At the optB88-vdW//r2SCAN+rVV10 level, MoO2Cl2 adsorbed on a full inhibitor layer of bis(dimethylamino)dimethylsilane (bound by SiMe2(NMe2)2 + H* → SiC4H12N* + C2H7N; 2.1 per nm²), less one molecule per cell, on amorphous SiO₂ with 4.1 OH/nm² (surface cell area 1.45 nm²) (remark: not checked against measurements; a better pose may have been missed; one patch of a glass that a learned potential made; the reference layer relaxed to a lower form; the slab has a lower form) shows an energy of molecular adsorption, with negative values meaning bound of -0.70 eV.